| formula | system | method | remark | change in the electron barrier on polarization switching (pointing away from the electrode minus toward it) [eV] |
|---|---|---|---|---|
| shorted capacitor of polar (Pca21) Hf0.5Zr0.5O2 (001) on Ti-ended TiN(111) and under Au(111) | 8 cation planes thick, ordered alloy, rock-salt TiN and fcc Au strained to fit the film, abrupt single-domain model, polarization counted from cubic fluorite, at the bottom electrode | TASK on r2SCAN+rVV10 geometries | the same calculation in r2SCAN+rVV10 missed its lab check; an electrode reconstructed; includes any change in the interface's bonding | 1.00 |